crystal & case & functional & remark & result \\
\hline
bare Ru(0001) & C atom (in C14H18Ru; bonded to H and 2 C, and to Ru of the surface; C-C 1.44 Å, C-surface Ru 2.26 Å; one of 2 alike) of reacted Ru(EtCp)2 (rearranged), coverage 0.99 per nm² & PBEsol ΔSCF on r²SCAN+rVV10 geometries & its lab check passed, but had no case like this; other products may be lower & C 1s BE (vs. E$_F$, one-point calibration to experiment) 284.23 eV \\
low-cristobalite SiO$_2$ (101) facet terminated by single silanols at 4.9/nm² & C atom (in C4H11O2Si; bonded to 2 H, O and C; one of 2 alike) of the adsorbed product of the step O-Si(OEt)3* → O-SiH(OEt)2* + MeCH=O (earlier: Si(OEt)4 binds at O-H and loses OEt as EtOH), adsorbate coverage of 0.61 per nm² & HSE06 ΔSCF on r²SCAN+rVV10 geometries & its lab check passed, but had no case like this; the product may have lower forms & C 1s binding energy (referenced to the vacuum level of the adsorbate-free surface, calibrated to one measured line) 292.42 eV \\
bare monoclinic ZrO2(-111) & C atom (in C3H9OSi; bonded to 3 H and Si; one of 3 alike) of reacted SiMe3(OH) (split into C3H9OSi (on Zr) and H (on O)), coverage 0.75 per nm² & PBEsol ΔSCF on r²SCAN+rVV10 geometries & its lab check passed, but had no case like this; other products may be lower & C 1s binding energy (referenced to the vacuum level of the adsorbate-free surface, calibrated to one measured line) 289.22 eV \\
β-Si$_3$N$_4$(0001) (6.0 NH$_2$/nm², 6.0 NH/nm²) & C atom (in C8H21N3Ta; bonded to N and 3 C) of the adsorbed product of the step N-Ta(NtBu)(NEt2)2* + NH3 → N-Ta(NtBu)(NH2)(NEt2)* + HNEt2 (earlier: Ta(NtBu)(NEt2)3 binds at N-H and loses NEt2 as HNEt2), adsorbate coverage of 0.67 per nm² & HSE06 ΔSCF on r²SCAN+rVV10 geometries & its lab check passed, but had no case like this; the product may have lower forms & C 1s binding energy (referenced to the vacuum level of the adsorbate-free surface, calibrated to one measured line) 290.23 eV \\
bare Pd(111) & C atom (bonded to 3 H and Si; one of 3 alike) of intact adsorbed SiMe3(NMe2), coverage 0.95 per nm² & PBEsol ΔSCF on r²SCAN+rVV10 geometries & its lab check passed, but had no case like this & C 1s BE (vs. E$_F$, one-point calibration to experiment) 283.63 eV \\
hydroxylated α-Al2O3(0001), with 15.3 bridging OH per nm² & C atom (bonded to 3 H and N; one of 2 alike) of intact adsorbed AlH3(NEtMe2), coverage 0.73 per nm² & PBEsol ΔSCF on r²SCAN+rVV10 geometries & its lab check passed, but had no case like this & C 1s binding energy (referenced to the vacuum level of the adsorbate-free surface, calibrated to one measured line) 290.73 eV \\
bare θ-TaN(0001), ending in Ta & C atom (in C2H5; bonded to 3 H and C, and to Ta of the surface) of reacted EtSH (split into C2H5 (on Ta), S (on Ta) and H (on Ta)), adsorbate coverage of 1.12 per nm² & PBEsol ΔSCF on r²SCAN+rVV10 geometries & its lab check passed, but had no case like this; the surface is metastable, as it has a lower form; other products may be lower & C 1s BE (vs. E$_F$, one-point calibration to experiment) 284.80 eV \\
fluorinated monoclinic HfO2(-111), with 18.3 F per nm² & C atom (bonded to H, 2 C and Zr; one of 5 alike) of intact adsorbed ZrCp(NMe2)3, coverage 0.76 per nm² & PBEsol ΔSCF on r²SCAN+rVV10 geometries & its lab check passed, but had no case like this; the surface is metastable, as it has a lower form; partly dissociated, with a bond stretched by over 18%; a bond of the surface opens & C 1s binding energy (referenced to the vacuum level of the adsorbate-free surface, calibrated to one measured line) 291.11 eV \\
clean RuAl(110) surface & C atom (bonded to 2 H and C, and to Ru of the surface) of intact adsorbed (2,4-dimethylpentadienyl)(ethylcyclopentadienyl)ruthenium, adsorbate coverage of 1.00 per nm² & r²SCAN ΔSCF on r²SCAN+rVV10 geometries & its lab check passed, but had no case like this; partly dissociated, with a bond stretched by over 18% & C 1s BE (vs. E$_F$, one-point calibration to experiment) 283.88 eV \\
bare Cu2O(111) & C atom (in C2H5; bonded to 2 H and C, and to O of the surface) of reacted AlEt3 (split into C4H10Al (on Cu and O) and C2H5O (with O from the slab, with no bond to the surface)), coverage 0.81 per nm² & PBEsol ΔSCF on r²SCAN+rVV10 geometries & its lab check passed, but had no case like this; another termination may be more stable; the surface is metastable, as it has a lower form; other products may be lower; less sure, as electrons probably drifted into a level that the hole pulls down & C 1s binding energy (referenced to the vacuum level of the adsorbate-free surface, calibrated to one measured line) 291.70 eV \\
Si(110) with a full monolayer of H, one bound to each top Si atom & C atom (in C5H3F6O2; bonded to H, O and 2 C) of reacted hexafluoroacetylacetone (enol) (turned into C5H3F6O2 (with H from the slab, on Si)), adsorbate coverage of 0.80 per nm² & HSE06 ΔSCF on r²SCAN+rVV10 geometries & its lab check passed, but had no case like this; other products may be lower & C 1s binding energy (referenced to the vacuum level of the adsorbate-free surface, calibrated to one measured line) 292.14 eV \\
bare Si0.5Ge0.5(100), with buckled dimers (p(2×2)) & C atom (bonded to 2 H and C, and to Ge of the surface) of intact adsorbed C2H4, coverage 0.82 per nm² & r²SCAN ΔSCF on r²SCAN+rVV10 geometries & one random arrangement of the alloy & C 1s binding energy (referenced to the vacuum level of the adsorbate-free surface, calibrated to one measured line) 288.78 eV \\
bare Cu(111) & C atom (bonded to 3 H and Al) of intact adsorbed AlMe, coverage 1.14 per nm² & PBEsol ΔSCF on r²SCAN+rVV10 geometries & its lab check passed, but had no case like this; the hole is probably overscreened in this small cell & C 1s BE (vs. E$_F$, one-point calibration to experiment) 283.77 eV \\
clean W(110) & C atom (bonded to 3 H and C; C-C 1.52 Å) of intact adsorbed AlEt3, adsorbate coverage of 0.88 per nm² & PBEsol ΔSCF on r²SCAN+rVV10 geometries & its lab check passed, but had no case like this; at best metastable, as a reacted form is lower & C 1s BE (vs. E$_F$, one-point calibration to experiment) 284.61 eV \\
Ir(111)-(2×2) with 0.25 ML of O in fcc sites & C atom (bonded to 3 H and C) of intact adsorbed (1,5-cyclooctadiene)(ethylcyclopentadienyl)iridium, adsorbate coverage of 0.98 per nm² & PBEsol ΔSCF on r²SCAN+rVV10 geometries & its lab check passed, but had no case like this; the hole is probably overscreened in this small cell & C 1s BE (vs. E$_F$, one-point calibration to experiment) 284.90 eV \\
clean GaN(10-10) surface & C atom (in C6H16NSi; bonded to 3 H and C; C-C 1.54 Å; one of 3 alike) of reacted SiH3(NiPr2) (split into C6H16NSi (on Ga and N) and H (on Ga)), adsorbate coverage of 1.01 per nm² & HSE06 ΔSCF on r²SCAN+rVV10 geometries & its lab check passed, but had no case like this; other products may be lower & C 1s binding energy (referenced to the vacuum level of the adsorbate-free surface, calibrated to one measured line) 290.48 eV \\